Simulation summary

crystal	symmetry	case	theory	remark	result
4H-SiC	P63mc	Rh on Si's site, on the hexagonal site of Si, net spin 0 μB at charge +1 and 1 μB at charge 0	DD-r2SCAN	such values missed their lab check	emission width at 0 K (electron capture at charge +1) 0.38 eV; emission width at 0 K (hole capture at charge 0) 0.37 eV
Si	-	interstitial titanium (Tiᵢ), net spin 3 μB at charge +1 and 2 μB at charge 0	HISS	this level is far from its measurements; such values missed their lab check	emission width at 0 K (hole capture at charge 0) 0.08 eV
baddeleyite-type HfO₂	-	tungsten on the hafnium site (W_Hf), net spin 2 μB at charge -2 and 1 μB at charge -3, in a metastable form at charge -2	HSE	one charge is never the lowest (negative U); the same atoms are lower as another defect; one vibration describes it poorly; the host also self-traps holes; such values missed their lab check	emission width at 0 K (hole capture at charge -3) 0.44 eV
β-Si3N4	P63/m	Re on Si's site, net spin 1 μB at charge +2 and 2 μB at charge +1	HSE	such values missed their lab check	emission width at 0 K (electron capture at charge +2) 0.50 eV